transition-state theory on optB88-vdW//r²SCAN+rVV10 gives HfCl4 adsorbed on a full inhibitor layer of acetic acid (bound by AcOH + OH* → C2H3O2* + H2O; 3.4 per nm²) on OH-terminated amorphous SiO2 (4.1 OH nm⁻²) (lateral cell area: 1.45 nm²) (remark: not checked against measurements; one patch of a glass that a learned potential made; the slab has a lower form; with estimated vibrations) a molecular desorption activation energy from the local Arrhenius slope at 250 °C of 1.36 eV, a log10 k_des (k_des in s⁻¹) for desorption of the intact molecule at 150 °C of 1.6, a log10 k_des (k_des in s⁻¹) for desorption of the intact molecule at 250 °C of 4.7 and a log10 k_des (k_des in s⁻¹) for desorption of the intact molecule at 350 °C of 6.8.
transition-state theory on rev-vdW-DF2//r²SCAN+rVV10 gives Hf(NO3)4 adsorbed on β-Si3N4(0001) surface terminated with 6.0 OH nm⁻² and 6.0 NH nm⁻² (lateral cell area: 1.50 nm²) (remark: not checked against measurements; includes a surface proton's move; the slab has a lower form) a molecular desorption activation energy from the local Arrhenius slope at 250 °C of 1.36 eV, a log10 k_des (k_des in s⁻¹) for desorption of the intact molecule at 150 °C of 3.0, a log10 k_des (k_des in s⁻¹) for desorption of the intact molecule at 250 °C of 6.1, a log10 k_des (k_des in s⁻¹) for desorption of the intact molecule at 350 °C of 8.2 and a log10 k_des (k_des in s⁻¹) for desorption of the intact molecule at 450 °C of 9.6.